DFT results

1. monoclinic HfO2 in P21/c, Ca on Hf's site next to interstitial Cu, charge 0, spin 1/2, about C1 symmetry, nucleus: O with 1 Cu at 1.90 Å, 2 Hf at 2.06 to 2.14 Å and 1 Ca at 2.33 Å, 1.9 Å from the atom with the most spin: HSE06 principal ¹⁷O hyperfine value (smallest in size) -29.0 MHz, principal ¹⁷O hyperfine value (middle in size) -29.4 MHz, principal ¹⁷O hyperfine value (largest in size) -73.4 MHz, core-polarization part of the isotropic ¹⁷O hyperfine coupling 11.4 MHz
2. the gas-phase protolysis Rh(EtCp)(chd) + HCl → Rh(chd)Cl + EtCpH, EtCpH: 1-ethylcyclopentadiene, chd: 1,3-cyclohexadiene: transition-state theory with Eckart tunneling on r²SCAN-D4//ωB97X-D3(BJ) (remark: the same calculation in ωB97M-V missed its lab check on rates) log10 of the rate constant in cm³ molecule⁻¹ s⁻¹ (100 °C, high-pressure limit) -23.0, log10 of the rate constant in cm³ molecule⁻¹ s⁻¹ (200 °C, high-pressure limit) -21.0, log10 of the rate constant in cm³ molecule⁻¹ s⁻¹ (300 °C, high-pressure limit) -19.7, log10 of the rate constant in cm³ molecule⁻¹ s⁻¹ (400 °C, high-pressure limit) -18.7